BeZn3TeS3 (space group No. 8) / PBEsol+D3 (remark: doubtful: it includes the strain energy of another functional's geometry) / energy of mixing from BeZn3Te4 and BeZn3S4 in the I-42m structure: 42.54 meV/atom
BeZn3Te2S2 (space group C2) / MN15 (remark: doubtful: it includes the strain energy of another functional's geometry) / energy of mixing from BeZn3Te4 and BeZn3S4 in the I-42m structure: 38.44 meV/atom